Within DFT (PBE), Hf2Ru3Si (space group P63/mmc) is found to have a density of 11.92 g/cc, a formation energy ΔE_cp relative to the most competing phases of 143 meV per atom, an atomisation energy per atom of 6.89 eV per atom and a D(E_F) of 0.67 per eV per atom.